With rev-vdW-DF2, we obtain for Pd2CrO6 (space group C2/m) (AFM stacking of FM (010) layers) a volume per atom of 11.4 Å^3/atom.
Calculations on PtCoSi (space group P4/nmm) (-1.5% strain applied along the [001] axis) with DFT-PBEsol yield a volume per atom of 12.4 Å^3/atom.
With MACE-MPA-0 (machine-learned potential), we obtain for NbLa2KO6 (space group R3) a volume per atom of 16.8 Å^3/atom.
With DFT-r2SCAN, we obtain for In4Se3 (space group Pnnm) a volume per atom of 28.6 Å^3/atom.